DFT results

## monoclinic Ge1 N2 O1 Ti1 (space group Cc)
MACE-MPA-0 (machine-learned potential) results
atomic volume: 16 A^3/atom

## AlInGa4N6 (space group Cm)
LAK results
remark: doubtful: it includes the strain energy of another functional's geometry
excess enthalpy over a mechanical mixture of P31m AlIn5N6 and P31m AlGa5N6: 21.49 meV atom⁻¹

## orthorhombic Cs2 F3 H3 Pt1 (space group Fmm2), (110) surface, d_slab = 6.2 Å
DFT (PBEsol) results
surface formation energy: 0.1 J/m2

## tetragonal ordered Cs0.5K0.5F (space group P4/mmm), (110) surface, d_slab = 11.7 Å
DFT (PBE) results
calculated bandgap energy: 4.5 eV

## Al2PAs (space group Pm)
RPBE results
calculated bandgap energy: 1.4 eV

## Si2CGe (space group R3m), neutral Ge vacancy, 28-atom cell
DFT (PBEsol) results
density of states within about 0.4 eV of the Fermi energy: 0.162 states/eV per atom

## zinc-blende aluminum phosphide (space group F-43m)
DFT (PBE) results
atomic volume: 21 A^3/atom

## K2B2ZrO6 (space group R-3m)
DFT (PBE) results
⟨ε∞⟩: 3.173
mean long-wavelength refractive index: 1.781
signed birefringence (nε − nω): -0.205

## orthorhombic B2 Fe1 Ni1 (space group Pmc2_1)
PET-OMat-S (machine-learned potential) results
atomic volume: 8 A^3/atom

## orthorhombic ordered In0.75Ga0.25P (space group Amm2), selenium on the phosphorus site (next to 2 Ga and 2 In), 1-in-16 doping, with +2.25% equibiaxial strain parallel to (001)
DFT (PBEsol) results
lattice constant a: 4.170 Å
b lattice parameter: 8.345 Å
unit cell dimension c: 11.39 Å
mean dopant-site bond length (CN = 4): 2.686 Å
volumetric strain based on volume per atom: 1.129 %

## Al6PAs3Sb2 (space group Cm), neutral As vacancy (site 2 of 3), 36-atom cell
HSE03 results
calculated electronic gap between occupied and empty levels: 0.163 eV
highest spin moment of any atom: 0.068 μ_B

## K4PtGeF12 (space group P-3m1), neutral H interstitial, 36-atom cell, from the pure elements
PW91 results
remark: doubtful: it includes the strain energy of another functional's geometry
ΔEf: 0.4 eV

## wurtzite SnC (space group P63mc)
HSE06@PBE results
calculated minimum direct band gap: 1.739 eV

## orthorhombic Cd1 Hg1 Te3 Zn1 (space group Imm2), (010) surface, d_slab = 4.6 Å
HSE06@PBE results
IP: 5.7 eV

## NiAs-type SnCu (space group P63/mmc), (10-10) surface, 3.6 Å film
PBE+D3(BJ) results
work function φ: 4.3 eV

## Ge4 H1, nanosheet, F substitution at the outermost H sites
WC results
IP: 6.9 eV

## A15 Nb3Pb (space group Pm-3n)
DFT (PBEsol) results
remark: doubtful
density of states within about 0.4 eV of the Fermi energy: 1.073 states/eV per atom

## Sr4Te3S (space group Pm-3m)
r2SCAN0 results
calculated bandgap energy: 3.5 eV

## Li3AuH4O4 (space group Cm)
rSCAN results
calculated minimum direct band gap: 3.267 eV

## rhombohedral ordered Mg0.5Zn0.5Se (space group R3m)
SevenNet-0 (machine-learned potential) results
incompressibility: 51 GPa

## rock-salt SrO (space group Fm-3m), (110) surface, 5.4 Å film
r2SCAN meta-GGA results
remark: doubtful: it includes the strain energy of another functional's geometry
surface formation energy: 1.5 J/m2

## Nb3CN2 (space group Amm2), (010) surface, 9.1 Å film
r2SCAN meta-GGA results
mean nearest-neighbour (NN) spacing: 2.049 Å
extent of the slab's atomic coordinates along the surface normal: 8.169 Å
closest atom–atom distance: 1.978 Å

## Ga6AlInN8 (space group Cm)
r2SCAN meta-GGA results
mass density: 5.917 g cm⁻³
mean nearest-neighbour (NN) spacing: 1.941 Å
lattice constant a: 21.72 Å
b lattice parameter: 3.217 Å
unit cell dimension c: 5.584 Å
conventional-cell β: 104.9 °

## CuPt-ordered InGaP2 (space group R3m)
DFT (PBEsol) results
heat of formation: -0.3 eV/atom